At the PBE+D3(BJ) level, CdCl2-type cadmium dibromide shows a static dielectric constant of 8.1. In the lab, it shows a static permittivity of 8.6 (293 K, at 500 kHz).